The reaction Si-F + HF → Si-F + HF of one molecule with one Si-F bond in fluorinated silicate glass (SiOF) containing 7 at.% F (Si₃₆F₈O₆₈ cell) (at one 1.58 Å bond picked as typical, with the attacked Si bonded to F at 1.58, O at 1.60, O at 1.61 and O at 1.61 Å, and the leaving F to 1 Si, with the molecule beside it, before it reacts) was studied in r²SCAN+rVV10 (remark: the glass is a bond-switching model), where its d(Si–F) between the attacked and leaving atoms equals 1.59 Å, its Si–F distance (attacked atom to the molecule's F) equals 3.77 Å, its distance between the attacking molecule's fluorine and the transferring hydrogen equals 0.94 Å and its distance between the leaving F and the transferred H equals 2.43 Å.